| Crystal | Space group | System | Functional | Remark | ΔH_f [eV/atom] | measured |
|---|---|---|---|---|---|---|
| ZrNiSi2 | P4/mmm | - | GGA-PBE | - | -0.48 | - |
| HfZr4O10 | I4/mmm | - | SCAN | doubtful: it includes the strain energy of another functional's geometry | -3.80 | - |
| sodium lutetium sulfide | R-3m | - | r²SCAN | doubtful: it includes the strain energy of another functional's geometry | -2.13 | - |
| PdCo3GeSi3 | R3 | - | PET-OMat-S (machine-learned potential) | - | -0.41 | - |
| AgTi3Se6 | P-3m1 | - | r2SCAN+rVV10 | doubtful: it includes the strain energy of another functional's geometry | -1.11 | - |
| HfVCSi | R3m | - | AM05 | doubtful: it includes the strain energy of another functional's geometry | -0.54 | - |
| Pt3Ga7 | Im-3m | - | PET-OMAD-S (machine-learned potential) | - | -0.54 | - |
| wurtzite cadmium(II) selenide | P63mc | - | AM05 | - | -0.59 | formation enthalpy = -144.8 kJ/mol |
| Ge7Si | Amm2 | - | r2SCAN+D3(BJ) | - | 0.01 | - |
| TiNbN2 | P-6m2 | - | MACE-MPA-0 (machine-learned potential) | - | -1.43 | - |
| CuNiSeTe | Pmm2 | - | rev-vdW-DF2 | - | -0.11 | - |
| RbSrBr2I | P4/mmm | - | PET-OMAD-S (machine-learned potential) | - | -1.93 | - |
| Ba2MgB6O12 | R-3 | - | GGA-PBE | - | -2.66 | - |
| Pb2TiSnO6 | P4mm | - | MACE-MPA-0+D3(BJ) (machine-learned potential) | - | -2.07 | - |
| lanthanum orthoniobate | P-4m2 | - | GGA-PBEsol | - | -2.88 | - |
| Al3V3N8 | P-6 | - | PET-OMat-S (machine-learned potential) | - | -0.91 | - |
| Ti2WN3 | P-3m1 | - | GGA-PBEsol | - | -1.35 | - |
| CdNb2Se6 | P42/mnm | - | SevenNet-0 (machine-learned potential) | - | -0.51 | - |
| WTeSe | - | freestanding sheet | GGA-PBEsol | - | -0.29 | - |
| MgZn2S3 | Pmn21 | - | GGA-PBE | doubtful: it includes the strain energy of another functional's geometry | -1.01 | - |
| SnSi2 | P6/mmm | - | GGA-PBE | - | 0.44 | - |
| Mo6PbSn | Pm-3 | - | WC | doubtful: it includes the strain energy of another functional's geometry | 0.20 | - |
| Hf2TiN2 | R3m | - | SevenNet-0 (machine-learned potential) | - | -1.50 | - |
| Na2MgC2O6 | R-3 | - | LDA | - | -2.09 | - |
| BaSrHf2O6 | P4/mmm | - | GGA-PBEsol | - | -3.48 | - |
| Fe3AlB | Pm-3m | - | PET-OMat-S (machine-learned potential) | - | -0.15 | - |
| CaAl2ZrO6 | Imm2 | - | SevenNet-0 (machine-learned potential) | - | -3.10 | - |
| aluminium orthophosphate | P-421m | - | BLYP | doubtful: it includes the strain energy of another functional's geometry | -2.11 | AlPO4 (phase not stated): formation enthalpy = -1733 kJ/mol (298 K) |
| NbWSe2Te2 | P-6m2 | - | LDA | doubtful: it includes the strain energy of another functional's geometry | -0.50 | - |
| Cd3Ga2O6 | R3m | - | GGA-PBEsol | - | -1.34 | - |
| Pb3Zr2O7 | I4/mmm | - | GGA-PBEsol | - | -2.22 | - |
| InAlSe3 | R-3c | - | rSCAN | doubtful: it includes the strain energy of another functional's geometry | -0.66 | - |